Computed values

Hf$_{2}$Nb$_{2}$Mn$_{6}$GaAl in R3m, No. 160, (11$\bar{2}$0) surface by r2SCAN meta-GGA -> surface energy 2.2 J/m2
BaMn$_{2}$Te$_{2}$S in Pmmn, No. 59, (102) surface by r²SCAN+rVV10 -> surface energy 0.6 J/m2
CaMn(PO$_{4}$)$_{2}$ in C2/m, No. 12, (101) surface by r²SCAN+U (remark: perhaps lowered by a distortion) -> surface energy 0.8 J/m2
Zr$_{2}$Nb$_{6}$Fe$_{11}$ in P$\bar{6}$m2, No. 187, (10$\bar{1}$1) surface by r2SCAN meta-GGA -> surface energy 2.5 J/m2
PbGeO$_{4}$ in P2/c, No. 13, (021) surface by r2SCAN meta-GGA -> surface energy 1.0 J/m2
HfTa2W2B4C3 in P-6m2, (0001) surface by GGA-PBEsol -> surface energy 4.1 J/m2
V3BO in Cmcm, (001) surface by r2SCAN meta-GGA -> surface energy 2.8 J/m2
VCrAl in P3m1, No. 156, (10$\bar{1}$1) surface by r2SCAN meta-GGA -> surface energy 2.1 J/m2